| Crystal | Symmetry | Case | Functional | Result | experiment |
|---|---|---|---|---|---|
| Pr2ZnO4 | I4/mmm, No. 139 | - | CHGNet 0.3.0 (machine-learned potential) | lowest optical phonon at the zone centre (negative if imaginary) 78.22 cm⁻¹ | - |
| rock-salt hafnium monocarbide | Fm-3m, No. 225 | +2% (001) biaxial strain, out-of-plane dimension fixed | RPBE | lowest optical phonon at the zone centre (negative if imaginary) 365.6 cm⁻¹ | - |
| matlockite (PbFCl) | P4/nmm, No. 129 | - | r²SCAN | lowest optical phonon at the zone centre (negative if imaginary) 42.78 cm⁻¹; mean electronic relative permittivity 4.288; long-wavelength refractive index (mean over directions) 2.071; birefringence (extraordinary less ordinary index) -0.127 | refractive index = 2.1 (matlockite, at 589 nm) |
| GaP | R-3m | - | GGA-PBE | lowest optical phonon at the zone centre (negative if imaginary) 72.20 cm⁻¹ | - |
| MoCo3 | Pm-3m, No. 221 | same cell size and shape as TaCo3 | GGA-PBEsol | lowest optical phonon at the zone centre (negative if imaginary) 154.5 cm⁻¹ | - |
| InNaO | P4/mmm, No. 123 | - | SevenNet-l3i5 (machine-learned potential) | lowest optical phonon at the zone centre (negative if imaginary) 62.22 cm⁻¹ | - |
| PtCoFe6 | R-3m, No. 166 | - | EAM (force field) | lowest optical phonon at the zone centre (negative if imaginary) 115.9 cm⁻¹ | - |
| K2NiO2 | I4/mmm, No. 139 | -3.6% (001) biaxial strain, out-of-plane dimension fixed | SevenNet-l3i5 (machine-learned potential) | lowest optical phonon at the zone centre (negative if imaginary) 90.04 cm⁻¹ | - |
| MgZnSe2 | P-4m2, No. 115 | +0.5% isotropic strain within the (100) plane | PET-MAD-S 1.6 (machine-learned potential) | lowest optical phonon at the zone centre (negative if imaginary) 78.93 cm⁻¹ | - |
| CaBaZr2O6 | Amm2, No. 38 | - | rigid-ion Morse (force field) | lowest optical phonon at the zone centre (negative if imaginary) 38.06 cm⁻¹ | - |
| rhombohedral cadmium titanium oxide | - | - | GGA-PBEsol | lowest optical phonon at the zone centre (negative if imaginary) 111.8 cm⁻¹; mean electronic relative permittivity 5.767; long-wavelength refractive index (mean over directions) 2.401; birefringence (extraordinary less ordinary index) -0.160 | - |
| Li3CaMnP3 | R-3, No. 148 | - | PET-OMat-S (machine-learned potential) | lowest optical phonon at the zone centre (negative if imaginary) 118.0 cm⁻¹ | - |